First-principles data

A carbon antisite on the silicon site next to a carbon antisite on the silicon site in 4H-silicon carbide (P6₃mc) (4H polytype, charge +1, spin 1/2, on the quasi-cubic site of Si and the quasi-cubic site of Si, about C1 symmetry, nucleus: C with 4 C at 1.56 to 1.67 Å, part of the defect, 1.56 Å from the atom with the most spin) was studied in HSE, where its smallest-magnitude principal component of the carbon-13 HFC tensor equals -23.3 MHz, its intermediate-magnitude principal value of the ¹³C hyperfine tensor equals -24.6 MHz, its ¹³C hyperfine tensor eigenvalue with the largest absolute value equals -25.8 MHz and its core-polarization correction to the ¹³C Fermi-contact hyperfine coupling equals 2.68 MHz.